At the PBEsol ΔSCF on r2SCAN+rVV10 geometries level, a surface Pt atom (bonded to 9 Pt, and to C of the adsorbate; 0.2 Å above the adsorbate-free surface's top heavy atom; one of 2 alike) beside reacted AlMe3 (split into CH3Al (on Pt) and 2 × CH3 (on Pt)) on bare Pt(111) (coverage 0.94 per nm²) (remark: its lab check passed, but had no case like this; other products may be lower) shows a Pt 4f7/2 core-level binding energy (CLBE, Fermi-level reference, aligned to one measured peak) of 71.41 eV and a Pt 4f7/2 BE shift from the substrate signal of 0.35 eV.